| crystal | space group | method | result | experiment |
|---|---|---|---|---|
| MgH2Cl2 | C2/m | HSE | calculated direct gap Eg^dir 7.64 eV; calculated band gap including spin-orbit coupling 7.60 eV | - |
| LaY3Ag4 | #123 | r²SCAN | shear modulus μ 25.0 GPa; elastic modulus 66.8 GPa; Poisson's coefficient ν 0.33; mass density 7.00 g/cc; bulk modulus (K) 67.2 GPa; universal anisotropy factor AU 0.16 | - |
| CaHf15O31 | #1 | r²SCAN | energy separation between the two highest valence bands 0.01 eV | - |
| Tl5SbSe4 | #12 | r²SCAN + spin-orbit coupling | r2SCAN+SOC band gap 0.20 eV | - |
| Ba8AgAu4 | #12 | r²SCAN | atomic volume 42.4 Å3/atom | - |
| Ba2Ce3O8 | #12 | r²SCAN | distance to the convex hull 89 meV atom⁻¹; cohesive energy of the solid 6.38 eV/atom; mass density 5.48 g/cc | - |
| Ta2O2(SO4)3 | Pna21 | r²SCAN | distance to the convex hull 0.0 meV atom⁻¹; cohesive energy of the solid 5.30 eV/atom; mass density 4.47 g/cc; formation enthalpy with spin-orbit coupling -1.903 eV/atom | - |
| NiHf2S4 | #227 | r²SCAN | reflectance dip wavelength 500 nm; reflectivity at the bottom of the spectral dip 23 % | - |
| C3H12NNaO8P2 | P-1 | r²SCAN+rVV10 | hole effective mass mh* at 30° to the [11−1] axis 8.7 m_e; hole effective mass mh* at 18° to the [1−11] axis 13 m_e | - |
| TcI4 | P2/c | r²SCAN+rVV10 | effective mass of electrons at an angle of 4° to the crystallographic c axis 0.84 m_e; electron effective mass me* along the b direction 5.5 m_e; mn* at 4° to the bc-plane normal 13 m_e | - |
| ZnS | #156 | r²SCAN | shear modulus μ 35.7 GPa; elastic modulus 93.0 GPa; Poisson's coefficient ν 0.30; mass density 4.13 g/cc; bulk modulus (K) 78.5 GPa; universal anisotropy factor AU 0.17 | ZnS (cubic, F-43m): shear modulus = 33 GPa (293 K, polycrystal average from single-crystal data); ZnS (phase not stated): Poisson's ratio = 0.28, bulk modulus = 76.3 GPa; ZnS (wurtzite 2H, P63mc): density = 4.09 g/cm³ (X-ray density); ZnS (zinc blende, F-43m): Young's modulus = 74.5 GPa |
| Mg4TaPt5 | P4/mmm | r²SCAN | shear modulus μ 72.6 GPa; elastic modulus 188 GPa; Poisson's coefficient ν 0.29; mass density 13.3 g/cc; bulk modulus (K) 151 GPa; universal anisotropy factor AU 0.72 | - |
| Y4Ta2In3C3 | C2/c | r²SCAN | atomic volume 19.6 Å3/atom | - |
| Ba3MnTa2O9 | #164 | r²SCAN+U shifted to the HSE06 gap | n∞ 2.07; optical dielectric constant 4.27; index of refraction at 589 nm 2.11; static electronic birefringence 0.015; refractive-index anisotropy at 589 nm 0.016; Abbe number 33 | - |
| C16H20O | #4 | r²SCAN+rVV10 | pressure derivative of the band gap -243 meV/GPa; calculated bandgap volume deformation potential αV 2.51 eV; calculated derivative of the smallest direct gap with respect to ln V 0.99 eV; bulk modulus (K) 10.3 GPa | - |
| Co4RhGa5 | #123 | r²SCAN | magnetic moment per atom 0.00 μB/atom | - |
| LaPuNI2Br | #12 | r²SCAN+rVV10 | 5f orbital population per Pu atom (occupied states) 5.2; DOS-weighted average of E − E_VBM over occupied Pu 5f states -0.91 eV; 2p orbital population per N atom (occupied states) 3.9; DOS-weighted average of E − E_VBM over occupied N 2p states -2.72 eV; 5p orbital population per I atom (occupied states) 5.2; DOS-weighted average of E − E_VBM over occupied I 5p states -2.93 eV | - |
| LaCu2SnSb | P4/nmm | r²SCAN | La 5d projected DOS at the Fermi level (states/eV per La atom) 0.12; La 4f projected DOS at the Fermi level (states/eV per La atom) 0.038; Cu 3d projected DOS at the Fermi level (states/eV per Cu atom) 0.032; Sn 5s projected DOS at the Fermi level (states/eV per Sn atom) 0.044; Sn 5p projected DOS at the Fermi level (states/eV per Sn atom) 0.13; Sb 5s projected DOS at the Fermi level (states/eV per Sb atom) 0.003 | - |
| MgNiCrO(PO4)2 | #62 | r²SCAN+U | magnetic moment per atom 0.00 μB/atom | - |
| ordered Hf0.75Zr0.25Pt | #6 | r²SCAN | DOS(EF) (with SOC) 0.54 per eV per atom; cohesive energy including spin-orbit coupling 6.73 eV/atom | - |
| Na4Ba3As4 | Immm | r²SCAN+rVV10 | average net Bader charge per Na atom 0.77 e; average net Bader charge per Ba atom 1.27 e; average net Bader charge per As atom -1.72 e | - |
| BaPtCuAl | #160 | r²SCAN | CIE L* 79; a* (CIELAB colour) 3; yellowness (b*) 9; chroma in the CIE L*a*b* colour space 9 | - |
| Hf2MnGa2 | C2/m | r²SCAN | NN Mn–Ga separation 2.42 angstrom; minimum Ga–Ga interatomic distance 2.46 angstrom; NN Hf–Ga separation 2.76 angstrom | - |
| Rb4ScPu3Se8 | #166 | r²SCAN+rVV10 | basal-plane hole effective mass 41 m_e | - |